Computed values

one-shot HSE06 on r2SCAN+rVV10 orbitals and geometries predicts that a vacuum-separated ZrO$_2$ (011) slab containing 8 cation planes and constructed from the non-centrosymmetric orthorhombic structure (space group Pca2_1) (polar along c, each face carrying 3 H$_2$O per 38 Å² surface cell) (remark: not checked against measurements) has a total energy of the corresponding bulk phase relative to the bulk m-phase (P21/c) of 62.4 meV per cation. r2SCAN+rVV10 predicts that an unsupported r-HfO$_2$(111) film (R3, 4 cation layers) (planes indexed in a 5.1 Å × 5.1 Å × 5.1 Å cell, no surface passivation, +/− faces refer to the polarization as cleaved) (remark: not checked against measurements) has a total energy of the corresponding bulk phase relative to the bulk m-phase (P21/c) of 189.1 meV per cation.